Computed values

When trigonal ordered Mg0.5Zn0.5Te (P3m1) (+0.8% isotropic strain within the (0001) plane) is calculated with DFT (PBEsol) (remark: without LO-TO splitting), the highest-frequency Γ mode without LO–TO splitting is 259 cm-1. We ran rigid-ion Morse (force field) on orthorhombic ordered Sn0.5Ge0.5O2 (Cmmm) ([001], [010] shear strain component = +5.4%) (remark: without LO-TO splitting) and found that its highest-frequency Γ mode without LO–TO splitting is 921 cm-1.